First-principles data

The recoil ejection of HfCl from the surface of rearranged form of bare monoclinic HfO2(001), then modified (added HCl: 0.9 per nm²) (kick along the outward normal to the group HfCl as a whole with ligands that it shared with its neighbours, which has 5 Hf-O and 1 Cl-Hf bonds to the surface and whose Hf lies 1.97 Å below the highest atom, 1.06 nm² cell at 0 K, one trajectory after a recoil of 18.75 eV, the departing fragment being the kicked atoms with any ligands that hung on them, less any that have broken away) was studied in r2SCAN molecular dynamics, where its Δz of the departing fragment at 13.3 fs equals 0.54 Å, its Δz of the departing fragment at 26.8 fs equals 1.05 Å, its Δz of the departing fragment at 40.3 fs equals 1.52 Å, its Δz of the departing fragment at 55.3 fs equals 2.01 Å, its Δz of the departing fragment at 71.8 fs equals 2.52 Å and its Δz of the departing fragment at 91.3 fs equals 3.04 Å.